Task: estimate the DFT-r2SCAN result for NpRu6Al5 in C2/m.
Answer: largest atomic moment 2.09 μB, magnetisation 0.10 T, size of the spin polarisation at Fermi level 18 % and lead of parallel spins over the best other order 5 meV per magnetic atom